1. SnGe3SeTe3 in Cm, aluminum at the germanium position (site 3 of 3), 1/18 substitution: DFT-HSE06 (remark: doubtful) computed HOMO-LUMO gap 0.000 eV
2. HfZrSn2Se8 in P-3m1, I substituting for Se (site 2 of 4), 1 in 24: r²SCAN+D3(BJ) computed HOMO-LUMO gap 0.000 eV
3. Al2TiBr8 in C2/c, mercury at the aluminum position, 1/8 substitution: HISS computed HOMO-LUMO gap 1.726 eV, total magnetic moment per cell 7 Bohr magnetons, largest single-site spin moment (m_max) 1.739 Bohr magnetons
4. TlNaFr2Cl6 in Fm-3m, lithium at the sodium position, 1/4 substitution: DFT-HSE06 computed HOMO-LUMO gap 3.116 eV